DFT results

WTiSi2 in Imm2, #44
functional: rMS-RPBEl
ΔEf: -0.28 eV atom⁻¹

Fe5Sn in Cmmm, #65, on the lattice of Fe5Ge
functional: HSE
theoretical energy gap: 0.00 eV

PtPd6Ag in Fm-3m, on the lattice of PtPd6Cu
functional: r²SCAN
theoretical energy gap: 0.00 eV

WSSe in R3m, #160
functional: r2SCAN+rVV10
V/N: 19.4 Å³ per atom